DFT results

Compound	Method	Remark	Result
Sn<sub>2</sub>S<sub>3</sub>(101) covered by PtGe(101)	r2SCAN+rVV10	this method failed a lab check: work of separation	work of separation 0.816 J/m²
As<sub>2</sub>Te<sub>3</sub>(100) covered by CaSnF<sub>6</sub>(01-12)	r2SCAN+rVV10	-	work of separation 0.200 J/m²; shortest distance across 2.94 Å; interface dipole 0.0429 eV
BaF<sub>2</sub>(110) covered by Cr(110)	r2SCAN+rVV10	this method failed a lab check: a work of adhesion's change between two substrates	work of separation 0.600 J/m²; work of adhesion (at most twice the metal's surface energy) 0.597 J/m²; contact angle 144 degrees
CuPd(110) on Sr-ended SrSnO3(010) (orthorhombic perovskite structure)	r2SCAN+rVV10	this method failed a lab check: a work of adhesion's change between two substrates	work of separation 1.00 J/m²; work of adhesion (at most twice the metal's surface energy) 0.999 J/m²; contact angle 119 degrees
cubic C(100) covered by PrOCl(001)	r2SCAN+rVV10	-	work of separation 0.473 J/m²; shortest distance across 2.92 Å
Im-3m Ta(110) on Pbam Bi2Al4O9(100)	r2SCAN+rVV10	this method failed a lab check: work of separation	work of separation 3.17 J/m²
Ag<sub>2</sub>ZnSiS<sub>4</sub>(010) covered by Nb(100)	r2SCAN+rVV10	this method failed a lab check: work of separation	work of separation 2.37 J/m²
PtO<sub>2</sub>(110) covered by In<sub>4</sub>Sn<sub>3</sub>O<sub>12</sub>(01-1)	r2SCAN+rVV10	-	work of separation 2.03 J/m²; shortest distance across 1.95 Å; interface dipole -1.29 eV
Mg<sub>2</sub>SiO<sub>4</sub>(010) covered by Na<sub>3</sub>Sb(10-10)	r2SCAN+rVV10	-	work of separation 1.15 J/m²; shortest distance across 2.25 Å; interface dipole -0.671 eV
CuGaS<sub>2</sub>(101) covered by CsCl(110)	r2SCAN+rVV10	-	work of separation 0.390 J/m²; shortest distance across 2.25 Å; interface dipole -1.76 eV
AlInP<sub>2</sub>(100) [zincblende (110)] covered by GaAs(110)	r2SCAN+rVV10	-	work of separation 1.96 J/m²; shortest distance across 2.36 Å; interface dipole -0.0608 eV
Cu(111) covered by ScRh<sub>3</sub>(111), fit 3	r2SCAN+rVV10	-	work of separation 3.48 J/m²; shortest distance across 2.45 Å; contact potential -0.588 eV